Calculated properties

We ran PET-OMat-S (machine-learned potential) on Pt3CuSn6 in R-3m, No. 166 and found that its enthalpy of formation is -0.40 eV atom⁻¹. We ran DFT (r2SCAN) on Ga4P3Bi in I-42m, No. 121 and found that its enthalpy of formation is -0.32 eV atom⁻¹. When TaMo3 in Immm is calculated with mBEEF (remark: doubtful: it includes the strain energy of another functional's geometry), the enthalpy of formation is -0.12 eV atom⁻¹. We ran DFT (r2SCAN) on MoPt4Ni4 in I4/mmm (remark: doubtful: it includes the strain energy of another functional's geometry) and found that its enthalpy of formation is -0.08 eV atom⁻¹.